DFT results

Calculations on Pb3MgSe2Te2 (space group #160) (ε_biax = -1% in the (10-10) plane) with SevenNet-0 (machine-learned potential) yield an atomic volume of 30 Å^3/atom.

With HSEsol, we obtain for Nb2Zn intermetallic (space group #129) a bulk modulus B_0 of 151 GPa.

With HSE, we obtain for Rb4NbO4 (rubidium niobium oxide) (space group #12) a D(E) averaged from about 0.2 eV below to about 0.2 eV above E_F of 0.516 states/eV per atom.

With r²SCAN, we obtain for KHgBiF6 (potassium mercury bismuth fluoride) (space group #174) a formation energy per atom of -2.4 eV/atom.

Calculations on PbZnSe2 (lead zinc selenide) (space group #8) with WC yield a CBM effective mass of 0.76 m₀.

Calculations on ordered AlTe0.25S0.75 (space group #8) with r2SCAN+D3(BJ)-ATM yield an ω_max(Γ) of the simulation cell of 480.3 1/cm and an energy relative to the composition-weighted average of AlTe and AlS in their P-3m1 forms of 45.94 meV/atom.

With r²SCAN, we obtain for TaMo2C3 (tantalum molybdenum carbide) (space group #187) a formation energy per atom of -0.2 eV/atom.

With rSCAN, we obtain for Ba2SrB2O6 (space group #166) (remark: doubtful: it includes the strain energy of another functional's geometry) a formation energy per atom of -3.0 eV/atom.